Calculated properties

1. H<sub>3</sub>PO<sub>4</sub>-assisted hydrolysis of the Si-O bond in the Si(OH)<sub>3</sub>-OSi(CH<sub>3</sub>)<sub>3</sub> cluster model of a silylated oxide or low-k film, in aqueous solution, plus 3 explicit H2O, etchant conc. 1 M, proceeding associatively on a path other than the lowest found: LC-ωPBE-D3(BJ)/SMD//B3LYP-D4 (remark: this method missed its lab check; a structure keeps a stray imaginary mode; the vibrations don't confirm a saddle) Gibbs free energy barrier at 25 °C (largest rise from the reactants or any preceding minimum) 83.6 kJ/mol
2. the aqueous cleavage of the Si-O bond of SiF3-OSi(OH)3 (a cluster model of SiO2) by HF2⁻, 1 further explicit water, etchant at 1 mol/L, associative path: DLPNO-CCSD(T)/CBS//B3LYP-D4 plus ωB97M-V/SMD solvation (remark: this method missed its lab check; with so few waters the barrier may be far off) Gibbs free energy barrier at 25 °C (largest rise from the reactants or any preceding minimum) 41.3 kJ/mol, lg(k/s⁻¹) per bond from Eyring theory at 25 °C and c(etchant) = 1 mol/L 5.5
3. Ge-Si bond oxidation by H<sub>2</sub>O<sub>2</sub> + HF in water (SiGe, cluster model Ge(SiH<sub>3</sub>)<sub>3</sub>-SiH<sub>3</sub>), 3 extra explicit H2O, preassociated etchant at 1 mol/L, multistep oxidation: r²SCAN-D4/SMD//B3LYP-D4 (remark: this method missed its lab check; ωB97M-V's barriers for Ge and SiGe are far above those from measured etch rates) Gibbs free energy barrier at 25 °C (largest rise from the reactants or any preceding minimum) 92.9 kJ/mol, log10 of the reaction rate per bond in 1/s from the Eyring equation at 25 °C with the preassociated etchant complex at 1 M -3.5
4. the aqueous cleavage of the Si-Ge bond of SiH(GeH3)2-GeH3 (a cluster model of SiGe) by HF2⁻ with NH4⁺, 3 further explicit waters, etchant at 1 mol/L, its parts already together, an alternative to the lowest path found, associative path: r²SCAN-D4/SMD//B3LYP-D4 (remark: this method missed its lab check; ωB97M-V's barriers for Ge and SiGe are far above those from measured etch rates) Gibbs free energy barrier at 25 °C (largest rise from the reactants or any preceding minimum) 94.1 kJ/mol
5. water-induced Si-C bond scission in the Si(OH)<sub>3</sub>-CH<sub>2</sub>Si(OH)<sub>3</sub> cluster model of SiC or SiCO in aqueous solution, pure water, 3 explicit water molecules added, via the associative pathway: PBE0-D3(BJ)/SMD//B3LYP-D4 (remark: this method missed its lab check) Gibbs free energy barrier at 25 °C (largest rise from the reactants or any preceding minimum) 164.0 kJ/mol, base-10 logarithm of the per-bond Eyring rate (s⁻¹) in neat water at 25 °C -15.9
6. aqueous Si-Ge scission with F⁻ as the etching species (SiH<sub>2</sub>(OH)-GeH<sub>3</sub> cluster for SiGe), associative attack at 1 molar etchant, with 3 more water molecules included explicitly: ωB97M-V/C-PCM//B3LYP-D4 (remark: this method missed its lab check; rough, as its top isn't a saddle; ωB97M-V's barriers for Ge and SiGe are far above those from measured etch rates) Gibbs free energy barrier at 25 °C (largest rise from the reactants or any preceding minimum) 29.9 kJ/mol, lg(k/s⁻¹) per bond from Eyring theory at 25 °C and c(etchant) = 1 mol/L 7.5
7. H<sub>2</sub>PO<sub>4</sub>⁻-mediated Si–N bond breaking in the Si(NHSiH<sub>3</sub>)F<sub>2</sub>-NHSiH<sub>3</sub> cluster model of silicon nitride in water, associative attack at 1 molar etchant, with 3 more water molecules included explicitly: LC-ωPBE-D3(BJ)/SMD//B3LYP-D4 (remark: this method missed its lab check; ωB97M-V's Si-N barriers are far below those from measured etch rates) Gibbs free energy barrier at 25 °C (largest rise from the reactants or any preceding minimum) 38.5 kJ/mol, lg(k/s⁻¹) per bond from Eyring theory at 25 °C and c(etchant) = 1 mol/L 6.0
8. hydrolytic cleavage of the Si-O bond in aqueous Si(CH<sub>3</sub>)F<sub>2</sub>-OSiH<sub>3</sub> (a cluster representing a low-k OSG dielectric), pure water, 3 explicit water molecules added, via the associative pathway: DLPNO-CCSD(T)/CBS//B3LYP-D4 plus ωB97M-V/SMD solvation (remark: this method missed its lab check) Gibbs free energy barrier at 25 °C (largest rise from the reactants or any preceding minimum) 86.1 kJ/mol, base-10 logarithm of the per-bond Eyring rate (s⁻¹) in neat water at 25 °C -2.3
9. the aqueous cleavage of the Si-Si bond of SiH-Si under the dimer of a nine-atom cage cut from Si(100) and capped with H (a cluster model of silicon) by HF2⁻, 3 further explicit waters, etchant at 1 mol/L, associative path: PBE0-D3(BJ)/SMD//B3LYP-D4 (remark: this method missed its lab check) Gibbs free energy barrier at 25 °C (largest rise from the reactants or any preceding minimum) 113.0 kJ/mol, lg(k/s⁻¹) per bond from Eyring theory at 25 °C and c(etchant) = 1 mol/L -7.0
10. the aqueous cleavage of the Si-O bond of Si(CH3)(OH)2-OSi(OH)3 (a cluster model of a low-k organosilicate) by H3PO4 with H3O⁺, 3 further explicit waters, etchant at 1 mol/L, its parts already together, associative path: ωB97M-V/SMD//B3LYP-D4 (remark: this method missed its lab check) Gibbs free energy barrier at 25 °C (largest rise from the reactants or any preceding minimum) 78.6 kJ/mol, log10 of the reaction rate per bond in 1/s from the Eyring equation at 25 °C with the preassociated etchant complex at 1 M -1.0
11. reaction of aqueous HF<sub>2</sub>⁻ and NH<sub>4</sub>⁺ with SiH<sub>2</sub>(SiH<sub>3</sub>)-H that breaks its Si-H bond (a cluster representing silicon), associative reaction path, 1 M etchant as a preformed complex, 3 added explicit waters: LC-ωPBE-D3(BJ)/SMD//B3LYP-D4 (remark: this method missed its lab check) Gibbs free energy barrier at 25 °C (largest rise from the reactants or any preceding minimum) 79.1 kJ/mol, log10 of the reaction rate per bond in 1/s from the Eyring equation at 25 °C with the preassociated etchant complex at 1 M -1.1
12. aqueous reaction in which a water molecule cleaves the B-O bond of B(OH)<sub>2</sub>-OSi(OH)<sub>3</sub> (model cluster for borosilicate glass), associative path, 1 extra explicit water, pure water: r²SCAN-D4/SMD//B3LYP-D4 (remark: this method missed its lab check) Gibbs free energy barrier at 25 °C (largest rise from the reactants or any preceding minimum) 70.7 kJ/mol, base-10 logarithm of the per-bond Eyring rate (s⁻¹) in neat water at 25 °C 0.4
13. the aqueous cleavage of the Ge-Si bond of GeH2F-SiH3 (a cluster model of SiGe) by F⁻, 3 further explicit waters, etchant at 1 mol/L, direct path with no adduct: DLPNO-CCSD(T)/CBS//B3LYP-D4 plus ωB97M-V/SMD solvation (remark: this method missed its lab check; ωB97M-V's barriers for Ge and SiGe are far above those from measured etch rates) Gibbs free energy barrier at 25 °C (largest rise from the reactants or any preceding minimum) 159.5 kJ/mol, lg(k/s⁻¹) per bond from Eyring theory at 25 °C and c(etchant) = 1 mol/L -15.1
14. the aqueous oxidation of the In-As bond of In(OH)2(H2O)-AsH2 (a cluster model of InAs) by Br2, 3 further explicit waters, etchant at 1 mol/L, an alternative to the lowest path found, multistep oxidation: LC-ωPBE-D3(BJ)/SMD//B3LYP-D4 (remark: this method missed its lab check; rough, as a constrained structure stands in for a saddle; the metal has fewer neighbors than in many solids, so may react far more easily than its film; the metal may hold too few waters; ωB97M-V's barriers on metals are below measured ones) Gibbs free energy barrier at 25 °C (largest rise from the reactants or any preceding minimum) 7.0 kJ/mol
15. the aqueous cleavage of the Si-H bond of SiH2(NH2)-H (a cluster model of hydrogen-rich nitride or polysilazane) by HF2⁻, 3 further explicit waters, etchant at 1 mol/L, associative path: PBE0-D3(BJ)/SMD//B3LYP-D4 (remark: this method missed its lab check; probably overstates the barrier, as another protonated group would leave first) Gibbs free energy barrier at 25 °C (largest rise from the reactants or any preceding minimum) 63.9 kJ/mol, lg(k/s⁻¹) per bond from Eyring theory at 25 °C and c(etchant) = 1 mol/L 1.6
16. aqueous acid attack by H<sub>3</sub>O⁺ on cluster-modeled SnO<sub>2</sub> (Sn(OH)<sub>3</sub>-OSn(OH)<sub>3</sub>) with hydrolytic Sn-O bond rupture, 2 additional explicit water molecules, 1 M etchant, hydrolysis: ωB97M-V/SMD//B3LYP-D4 (remark: this method missed its lab check; rough, as its top isn't a saddle; the metal has fewer neighbors than in many solids, so may react far more easily than its film; the metal may hold too few waters; ωB97M-V's barriers on metals are below measured ones; forms with a further bridge, which can be much lower, were left out) Gibbs free energy barrier at 25 °C (largest rise from the reactants or any preceding minimum) 48.8 kJ/mol, lg(k/s⁻¹) per bond from Eyring theory at 25 °C and c(etchant) = 1 mol/L 4.2
17. aqueous cleavage of the Si-Ge bond of Si(OH)2-Ge on an edge of a ten-atom cage cut from silicon and capped with H, as on a (100) face, with Si elsewhere (a cluster model of SiGe) by HF, plus 3 explicit H2O, etchant conc. 1 M, proceeding associatively on a path other than the lowest found: PBE0-D3(BJ)/SMD//B3LYP-D4 (remark: this method missed its lab check; ωB97M-V's barriers for Ge and SiGe are far above those from measured etch rates) Gibbs free energy barrier at 25 °C (largest rise from the reactants or any preceding minimum) 66.8 kJ/mol
18. the aqueous oxidation of the Si-Si bond of Si(SiH3)F2-SiH3 (a cluster model of silicon) by HO2⁻, 6 further explicit waters, etchant at 1 mol/L, multistep oxidation: ωB97M-V/C-PCM//B3LYP-D4 (remark: this method missed its lab check; another of the molecules may react from a side branch more easily) Gibbs free energy barrier at 25 °C (largest rise from the reactants or any preceding minimum) 31.6 kJ/mol, lg(k/s⁻¹) per bond from Eyring theory at 25 °C and c(etchant) = 1 mol/L 7.3
19. aqueous-phase scission of the titanium–oxygen bond in Ti(OH)<sub>3</sub>-OTi(OH)<sub>3</sub> (a molecular model for TiO<sub>2</sub>) by HF, 6 added explicit waters, c(etchant) = 1 mol/L, via initial addition of the new group to the metal: ωB97M-V/SMD//B3LYP-D4 (remark: this method missed its lab check; the metal has fewer neighbors than in many solids, so may react far more easily than its film; the metal may hold too few waters; ωB97M-V's barriers on metals are below measured ones; forms with a further bridge, which can be much lower, were left out) Gibbs free energy barrier at 25 °C (largest rise from the reactants or any preceding minimum) 38.6 kJ/mol, lg(k/s⁻¹) per bond from Eyring theory at 25 °C and c(etchant) = 1 mol/L 6.0
20. H<sub>2</sub>PO<sub>4</sub>⁻-induced splitting of the B–O bond in the borosilicate glass model BF<sub>2</sub>-OSi(OH)<sub>3</sub> under aqueous conditions, plus 3 explicit H2O, etchant conc. 1 M, proceeding associatively on a path other than the lowest found: PBE0-D3(BJ)/SMD//B3LYP-D4 (remark: this method missed its lab check; rough, as a constrained structure stands in for a saddle) Gibbs free energy barrier at 25 °C (largest rise from the reactants or any preceding minimum) 76.0 kJ/mol
21. the aqueous cleavage of the W-O bond of WO2(OH)-OWO2OH (a cluster model of WO3) by H2O2 (keeping its O-O bond), 3 further explicit waters, etchant at 1 mol/L, a path on which the metal first binds the new group: r²SCAN-D4/SMD//B3LYP-D4 (remark: this method missed its lab check; the metal has fewer neighbors than in many solids, so may react far more easily than its film; the metal may hold too few waters; ωB97M-V's barriers on metals are below measured ones; forms with a further bridge, which can be much lower, were left out) Gibbs free energy barrier at 25 °C (largest rise from the reactants or any preceding minimum) 48.9 kJ/mol, lg(k/s⁻¹) per bond from Eyring theory at 25 °C and c(etchant) = 1 mol/L 4.2
22. aqueous cleavage of the Si-O bond of Si(OSi(OH)3)F2-OSi(OH)3 (a cluster model of SiO2) by HF2⁻, associative attack at 1 molar etchant, with 3 more water molecules included explicitly: r²SCAN-D4/SMD//B3LYP-D4 (remark: this method missed its lab check) Gibbs free energy barrier at 25 °C (largest rise from the reactants or any preceding minimum) 24.8 kJ/mol, lg(k/s⁻¹) per bond from Eyring theory at 25 °C and c(etchant) = 1 mol/L 8.4
23. aqueous oxidation of the Si-As bond of SiH2(OH)-AsH2 (a cluster model of arsenic-doped silicon) by H2SO5, 3 extra explicit H2O, preassociated etchant at 1 mol/L, multistep oxidation: LC-ωPBE-D3(BJ)/SMD//B3LYP-D4 (remark: this method missed its lab check; B3LYP-D4 and ωB97M-V disagree, so the saddle may be misplaced) Gibbs free energy barrier at 25 °C (largest rise from the reactants or any preceding minimum) 99.9 kJ/mol, log10 of the reaction rate per bond in 1/s from the Eyring equation at 25 °C with the preassociated etchant complex at 1 M -4.7
24. the aqueous cleavage of the Si-N bond of Si(NH2)2(OH)-NHSiH3 (a cluster model of silicon nitride) by acid hydrolysis with H3O⁺, 4 further explicit waters, etchant at 1 mol/L, a second alternative to the lowest path found, associative path: PBE0-D3(BJ)/SMD//B3LYP-D4 (remark: this method missed its lab check; ωB97M-V's Si-N barriers are far below those from measured etch rates) Gibbs free energy barrier at 25 °C (largest rise from the reactants or any preceding minimum) 60.4 kJ/mol
25. breaking of the Zr-O bond in a cluster model of ZrO<sub>2</sub>, Zr(OH)<sub>2</sub>F-OZr(OH)<sub>3</sub>, by aqueous H<sub>2</sub>O<sub>2</sub> along a pathway that preserves the latter's O-O bond, 3 added explicit waters, c(etchant) = 1 mol/L, via initial addition of the new group to the metal: LC-ωPBE-D3(BJ)/SMD//B3LYP-D4 (remark: this method missed its lab check; the metal has fewer neighbors than in many solids, so may react far more easily than its film; the metal may hold too few waters; ωB97M-V's barriers on metals are below measured ones; forms with a further bridge, which can be much lower, were left out) Gibbs free energy barrier at 25 °C (largest rise from the reactants or any preceding minimum) 55.8 kJ/mol, lg(k/s⁻¹) per bond from Eyring theory at 25 °C and c(etchant) = 1 mol/L 3.0
26. the aqueous cleavage of the Zr-N bond of Zr(OH)3-NHZr(OH)3 (a cluster model of the oxidised surface of a nitride of Zr) by HCl, 3 further explicit waters, etchant at 1 mol/L, its parts already together, a path on which the metal first binds the new group: ωB97M-V/SMD//B3LYP-D4 (remark: this method missed its lab check; the metal has fewer neighbors than in many solids, so may react far more easily than its film; the metal may hold too few waters; ωB97M-V's barriers on metals are below measured ones; forms with a further bridge, which can be much lower, were left out) Gibbs free energy barrier at 25 °C (largest rise from the reactants or any preceding minimum) 47.9 kJ/mol, log10 of the reaction rate per bond in 1/s from the Eyring equation at 25 °C with the preassociated etchant complex at 1 M 4.4
27. aqueous oxidation of an edge SiF<sub>2</sub>-Si linkage in an H-terminated 10-atom Si cluster that represents the (100) surface, by H<sub>2</sub>O<sub>2</sub> in the presence of HF, 3 extra explicit H2O, preassociated etchant at 1 mol/L, multistep oxidation: ωB97M-V/C-PCM//B3LYP-D4 (remark: this method missed its lab check) Gibbs free energy barrier at 25 °C (largest rise from the reactants or any preceding minimum) 72.5 kJ/mol, log10 of the reaction rate per bond in 1/s from the Eyring equation at 25 °C with the preassociated etchant complex at 1 M 0.1
28. the aqueous cleavage of the Zr-O bond of ZrF3-OSi(OH)3 (a cluster model of a silicate of Zr) by F⁻, 3 further explicit waters, etchant at 1 mol/L, a path on which the metal first binds the new group: ωB97M-V/C-PCM//B3LYP-D4 (remark: this method missed its lab check; rough, as its top isn't a saddle; the metal has fewer neighbors than in many solids, so may react far more easily than its film; the metal may hold too few waters; ωB97M-V's barriers on metals are below measured ones; forms with a further bridge, which can be much lower, were left out) Gibbs free energy barrier at 25 °C (largest rise from the reactants or any preceding minimum) 72.6 kJ/mol, lg(k/s⁻¹) per bond from Eyring theory at 25 °C and c(etchant) = 1 mol/L 0.1
29. aqueous oxidation of the Si-Si bond of Si(BH3⁻)(SiH3)(OH)-SiH3 (a cluster model of silicon with boron) by H2O2, 3 further explicit waters, etchant at 1 mol/L, a second alternative to the lowest path found, multistep oxidation: ωB97M-V/SMD//B3LYP-D4 (remark: this method missed its lab check; rough, as a constrained structure stands in for a saddle) Gibbs free energy barrier at 25 °C (largest rise from the reactants or any preceding minimum) 133.7 kJ/mol
30. the aqueous oxidation of the Si-P bond of SiH2(OH)-PH2 (a cluster model of phosphorus-doped silicon) by H2O2 with HCl, 3 further explicit waters, etchant at 1 mol/L, its parts already together, an alternative to the lowest path found, multistep oxidation: ωB97M-V/C-PCM//B3LYP-D4 (remark: this method missed its lab check) Gibbs free energy barrier at 25 °C (largest rise from the reactants or any preceding minimum) 90.5 kJ/mol
31. aqueous-phase scission of the cadmium–tellurium bond in Cd(OH)(H<sub>2</sub>O)<sub>2</sub>-TeH (a molecular model for CdTe) by H<sub>3</sub>PO<sub>4</sub>, 3 added explicit waters, c(etchant) = 1 mol/L, via initial addition of the new group to the metal: ωB97M-V/C-PCM//B3LYP-D4 (remark: this method missed its lab check; the metal has fewer neighbors than in many solids, so may react far more easily than its film; the metal may hold too few waters; ωB97M-V's barriers on metals are below measured ones) Gibbs free energy barrier at 25 °C (largest rise from the reactants or any preceding minimum) 50.4 kJ/mol, lg(k/s⁻¹) per bond from Eyring theory at 25 °C and c(etchant) = 1 mol/L 4.0
32. ZrF<sub>3</sub>-OSi(OH)<sub>3</sub> (cluster model of zirconium silicate) undergoing acid hydrolysis of its Zr-O bond by H<sub>3</sub>O⁺ in water, 3 additional explicit water molecules, 1 M etchant, hydrolysis: r²SCAN-D4/SMD//B3LYP-D4 (remark: this method missed its lab check; B3LYP-D4 and ωB97M-V disagree, so the saddle may be misplaced; the metal has fewer neighbors than in many solids, so may react far more easily than its film; the metal may hold too few waters; ωB97M-V's barriers on metals are below measured ones; forms with a further bridge, which can be much lower, were left out) Gibbs free energy barrier at 25 °C (largest rise from the reactants or any preceding minimum) 13.4 kJ/mol, lg(k/s⁻¹) per bond from Eyring theory at 25 °C and c(etchant) = 1 mol/L 10.5